Simulation summary

At the LAK level, Ru₃As₂ [P3̄m1] shows a calculated bandgap energy of 0.00 eV.

At the WC level, ordered MnFe₂Si₀.₅Ge₀.₅ [P4/mmm] (1/1 superlattice) shows a magnetization M of 1.42 μB per atom.

According to MACE-MPA-0 (machine-learned potential), SnVO₄ [P4̄2₁m] (2/2 superlattice) has a compression modulus of 201 GPa.

According to PBEsol, TiGeO₄ [Cmmm] (1/1 superlattice) (remark: doubtful: two programs disagree under PBEsol) has a refractive index at a wavelength of 589 nm of 2.632 and a k at 193 nm of 1.033.

According to optB86b-vdW, Ga2RuIr [Fm-3m] has a near-Fermi-level density of states (DOS, window half-width ≈ 0.4 eV) of 0.401 states/eV per atom.

At the HSE06 level, wurtzite GeC [P63mc] shows a calculated bandgap energy of 3.28 eV.

According to HSE06, orthorhombic TaLaO₄ has a calculated bandgap energy of 4.97 eV.

At the LDA+U level, InNi₂Pr [Pmma] shows a magnetization M of 0.52 μB per atom.